Calculated properties

PBEsol run on BiGa2FeO6 (R3) (remark: not the ground state) finished: magnetic moment per atom = 0.50 Bohr magnetons per atom
PBEsol run on MnFeCo4Ga2 (R3m), +3.6% biaxial strain in the (11-20) plane finished: magnetic moment per atom = 1.15 Bohr magnetons per atom
revTPSS run on MnFe2Pt2Pd (P4/mmm) finished: magnetic moment per atom = 1.84 Bohr magnetons per atom
r²SCAN+rVV10 run on CoPtPdCu (F-43m) finished: magnetic moment per atom = 0.66 Bohr magnetons per atom
LDA run on Mn2Cu9Sb (P4/mmm), at 3 GPa finished: magnetic moment per atom = 0.64 Bohr magnetons per atom
r2SCAN run on MgNiSn2O6 (R3), spins alternating (10-11) planes finished: magnetic moment per atom = 0.00 Bohr magnetons per atom
TM run on HfMn3Ga8 (P3m1), at 3 GPa finished: magnetic moment per atom = 0.85 Bohr magnetons per atom
LDA run on HfVPb3S10 (P3m1) finished: magnetic moment per atom = 0.07 Bohr magnetons per atom